Computed values

| Crystal | Space group | Functional | Result |
|---|---|---|---|
| Hf5CuZn4 | P4/mmm | r²SCAN | (ρλ)_max (worst transport axis) 79.1 ×10⁻¹⁶ Ω m² |
| NiPt6Ag | P4/mmm | r²SCAN | (ρλ)_max (worst transport axis) 9.89 ×10⁻¹⁶ Ω m² |
| Zr3S | Cmcm | r²SCAN | (ρλ)_max (worst transport axis) 28.5 ×10⁻¹⁶ Ω m² |
| Ti4Mn3Ru | P4/mmm | r²SCAN | (ρλ)_max (worst transport axis) 29.2 ×10⁻¹⁶ Ω m²; spin polarization P of the electric current -31 % |
| Ti2NbZn6 | P6/mmm | r²SCAN | (ρλ)_max (worst transport axis) 35.3 ×10⁻¹⁶ Ω m² |
| Nb3Mn3Ge2Si | P-62m | r²SCAN | (ρλ)_max (worst transport axis) 28.2 ×10⁻¹⁶ Ω m² |
| SrY4S5 | C2/m | r²SCAN | (ρλ)_max (worst transport axis) 28.3 ×10⁻¹⁶ Ω m² |
| La2Ag2In3 | Cmcm | r²SCAN | (ρλ)_max (worst transport axis) 28.0 ×10⁻¹⁶ Ω m² |
| ZrRu6Ga5 | Cmmm | r²SCAN | (ρλ)_max (worst transport axis) 13.3 ×10⁻¹⁶ Ω m²; spin polarization P of the electric current 1 % |
| HgCrCl3 | R-3 | r2SCAN+U+rVV10 | (ρλ)_max (worst transport axis) 747 ×10⁻¹⁶ Ω m²; spin polarization P of the electric current 18 % |
| Sr2MgAu3Sn4 | P-4m2 | r²SCAN | (ρλ)_max (worst transport axis) 28.7 ×10⁻¹⁶ Ω m² |
| MoCoIr2 | Cmcm | r²SCAN | (ρλ)_max (worst transport axis) 16.4 ×10⁻¹⁶ Ω m² |
| Fe2As3S | Pm | r²SCAN | (ρλ)_max (worst transport axis) 146 ×10⁻¹⁶ Ω m²; spin polarization P of the electric current -1 % |
| LaAgIn3 | C2/m | r²SCAN | (ρλ)_max (worst transport axis) 31.9 ×10⁻¹⁶ Ω m² |
| BaCaCuTe3 | Cmcm | r2SCAN+rVV10 | (ρλ)_max (worst transport axis) 101 ×10⁻¹⁶ Ω m² |
| Sc4Ni2PdCu | R-3m | r²SCAN | (ρλ)_max (worst transport axis) 10.9 ×10⁻¹⁶ Ω m² |